Computed values

When the aqueous cleavage of the Ga-O bond of Ga(OH)2(H2O)-OIn(OH)2(H2O) (a cluster model of an oxide of In, Ga, Zn or Sn, such as IGZO or ITO) by HF with H3O⁺ (3 extra explicit H2O, [preassociated etchant] = 1 M, via initial coordination of the entering group to the metal) is calculated with ωB97M-V/SMD//B3LYP-D4 (remark: this method missed its lab check; includes the metal's uptake of water; the metal may hold too few waters; forms with a further bridge, which can be much lower, were left out), the electronic energy of the first transition state relative to the separated reactants (Ga-F forms) is -174.5 kJ/mol, the electronic energy of the intermediate relative to the separated reactants (with the bond whole and a new group other than water on the metal) is -205.8 kJ/mol, the electronic energy of the second transition state relative to the separated reactants (Ga-O breaks) is -171.7 kJ/mol and the electronic energy of the product complex relative to the separated reactants is -191.9 kJ/mol.